Calculated properties

Ta₂NbGe₂ (P4/mbm) was studied in PBEsol, where its density of states within about 0.2 eV of the Fermi level equals 0.561 states/eV per atom, its shear modulus (Hill average) equals 95.23 GPa, its Young's modulus (Hill average) equals 246.8 GPa, its elastic constant C11 equals 298.4 GPa, its elastic constant C12 equals 156.2 GPa and its elastic constant C13 equals 157.0 GPa. Within PBEsol, TaFe₃ (Pm3̄m) is found to have a magnetic moment of 0.72 μB/atom. A neutral Ni vacancy (site 1 of 2) in TaNi6Ga (P-6m2) (24-atom cell) was studied in PBEsol, where its density of states within about 0.4 eV of the Fermi level equals 0.628 states/eV per atom. Within HSE06, a (001) slab of Ca₂GeS₄ (Fddd) (7.5-Å-thick slab) is found to have a mean distance to the nearest neighbour of 2.380 Å, a distance between the film's outermost nuclei of 6.154 Å and a shortest distance between two atoms of 2.206 Å. Within HSE12, a (110) film of InMnI3 (about 8 Å thick (on the ordered crystal's own axes), with Cl for the outermost I) is found to have a theoretical band gap of 3.42 eV. Within PET-OMat-S (machine-learned potential), a (110) slab of ZrTiCu (I4mm) (8.6-Å-thick slab) is found to have a surface energy of 1.69 J/m2. Within PBEsol, a neutral Ag-on-Pd antisite (site 3 of 3) in Ca2Pd4AgSb3 (P-4m2) (30-atom cell) is found to have a density of states within about 0.4 eV of the Fermi level of 0.427 states/eV per atom. VCoSi (Pnma) was studied in optPBE-vdW, where its density of states within about 0.4 eV of the Fermi level equals 0.746 states/eV per atom.